formula, symmetry, case, functional, remark, relative energy ΔE with respect to the preferred site in the middle of the terrace [eV]
iridium, Fm-3m, "adsorbed atomic C on the (111) surface, unreconstructed, with the B step (close-packed, with a triangular microfacet), on the vicinal (332) surface with terraces 12.5 Å wide, one C per 8.1 Å of step, with C in the terrace's middle, bonded to 1 Ir of the terrace", PBEsol, not checked against measurements; on a coarse k-mesh; may be a saddle, 2.03
nickel monoaluminide, Pm-3m, "adsorbed atomic O on the (110) surface, unreconstructed, with the step along [1-11], on the vicinal (5 4 -1) surface with terraces 10.5 Å wide, one O per 9.9 Å of step, with O in the terrace's middle, bonded to 1 Al of the terrace and 2 Ni of the terrace", PBEsol, not checked against measurements; on a coarse k-mesh; may be a saddle, 0.68